Computed values

amorphous InGaZnO4 (cooled at 270 K/ps), H atom (neighbours Zn at 1.74 Å (which has 4 O), In at 2.06 Å (5 O); nearest O at 2.33 and 2.42 Å) with the most spin in its sphere at interstitial H (charge 0; as H on metal; nearest metals Zn at 1.7 Å, In at 2.1 Å, Ga at 2.7 Å, Zn at 2.8 Å and Ga at 3.0 Å) | LAK on r2SCAN geometries (remark: a learned potential made the glass; the structure isn't a minimum in HSE06; this form is never the stable one in HSE06) | spin-up minus spin-down s-electron count in the atomic PAW sphere 0.182 electrons
amorphous Ga-Zn oxide (Ga:Zn = 5:1), Zn atom (neighbours O at 1.86, 1.89 and 1.91 Å; nearest metal Zn at 2.89 Å; 1.98 Å from the defect) at an O vacancy (charge +1; the missing O was bonded to 2 Ga and 2 Zn; nearest metals Ga at 1.8 Å, Zn at 2.0 Å, Zn at 2.2 Å, Ga at 2.3 Å and Ga at 3.2 Å) | HSE06 on r2SCAN geometries (remark: a learned potential made the glass; this form is never the stable one in HSE06) | spin-up minus spin-down s-electron count in the atomic PAW sphere 0.005 electrons | p-projected spin density integrated over the atomic PAW sphere 0.019 electrons | d-orbital spin population in the atom's PAW sphere 0.013 electrons
amorphous InGaZnO_x (In/Ga/Zn molar ratio 1/3/2), O atom (neighbours Ga at 1.87 Å (which has 4 O), Zn at 1.97 Å (4 O), In at 2.08 Å (4 O), Zn at 2.37 Å (5 O); 5.29 Å from the defect) at an O vacancy holding one H (charge 0; as H on metal; the missing O was bonded to 2 Ga and 1 Zn; nearest metals Ga at 1.9 Å, Zn at 1.9 Å, Ga at 2.5 Å, Ga at 3.2 Å and In at 3.4 Å) | HSE06 on r2SCAN geometries (remark: a learned potential made the glass; this form is never the stable one in HSE06) | spin-up minus spin-down s-electron count in the atomic PAW sphere 0.008 electrons | p-projected spin density integrated over the atomic PAW sphere 0.071 electrons